First-principles data

[PET-OMAD-S+D3(BJ) (machine-learned potential)] BGaP2 (#156), -3% isotropic strain within the (0001) plane: volume = 14.4 Å^3/atom